Formula & Space group & System & Theory & Remark & Result \\
\hline
Al4PAs3 & Pmm2 & neutral As-on-Al antisite (next to 2 As and 2 P), 32-atom cell & PBE0@PBE & doubtful & calculated widest gap in the density of states around E$_F$ 1.262 eV \\
GaAlO3 & R-3 & (0001) surface, 8.9 Å film & DFT (PBE) & - & electron affinity 2.99 eV \\